First-principles data

Calculations on a C atom (in C6H17HfN2Se; bonded to 3 H and N; one of 2 alike) of the adsorbed product of the step O-Hf(NEtMe)3* + H2Se → O-Hf(NEtMe)2(SeH)* + HNEtMe (earlier: Hf(NEtMe)4 binds at O-H and loses NEtMe as HNEtMe) on α-cristobalite SiO2(101) with 4.9 single silanols per nm² (coverage 0.61 per nm²) with HSE06 ΔSCF on r2SCAN+rVV10 geometries (remark: not checked against measurements; the product may have lower forms) yield a core-level shift of C 1s, referenced to C bonded to 3 H and N in isolated Hf(NEtMe)4, mean of 4 such atoms of -0.20 eV.